Calculated properties

| compound | space group | system | measured | theory | remark | work function φ [eV] |
|---|---|---|---|---|---|---|
| Ti₂CN(112̄0) surface | R3̄m | film thickness 7.5 Å | - | DFT (PBE) | - | 3.45 |
| TiAl₄(110) surface | C2/m | film thickness 9.0 Å | - | DFT (LDA) | - | 4.25 |
| LaRhSi₃(100) surface | I4mm | film thickness 6.4 Å | - | DFT (PBE) | - | 3.88 |
| W₂MoSi₆(110) surface | I4/mmm | film thickness 6.8 Å | - | DFT (r2SCAN) | - | 4.28 |
| Pt2Si | I4/mmm | (100) surface, 5.9 Å film | Pt2Si (I4/mmm): work function 5.6 eV | DFT (PBEsol) | - | 5.10 |
| InGa2Al2Sb5 | R3m | (11-20) surface, 6.6 Å film | - | PBE+D3(BJ) | doubtful | 4.70 |
| WMoN₂(100) surface | Pnnm | film thickness 7.4 Å | - | DFT (PBEsol) | - | 4.46 |
| hcp Hf | P63/mmc | (11-20) surface, 6.4 Å film | Hf (hcp, P63/mmc): work function 3.6 eV (polycrystal) | optB88-vdW | - | 2.78 |
| niobium disulfide | - | two-dimensional (2D) nanosheet | - | DFT (PBE) | - | 6.08 |
| CaBi₂(001) surface | Cmcm | film thickness 6.8 Å | - | DFT (PBEsol) | - | 3.95 |
| HfTi₂N₃(101̄0) surface | P3̄m1 | film thickness 10.6 Å | - | vdW-DF | - | 3.78 |
| ZrTiN(100) surface | Pmn2₁ | film thickness 7.8 Å | - | DFT (PBEsol) | - | 3.10 |
| WNbO4 | Cmmm | (010) surface, 7.0 Å film | - | DFT (r2SCAN) | - | 5.24 |
| VMoGe₄(010) surface | P2₁/m | film thickness 6.9 Å | - | PW91 | - | 4.55 |
| nickel monoaluminide | - | (110)-oriented film, ~12 Å thick, outermost Al replaced by Sn | - | DFT (PBEsol) | - | 4.26 |
| MoCoNiCu | I-4m2 | (100) surface, 7.2 Å film | - | DFT (PBE) | - | 4.70 |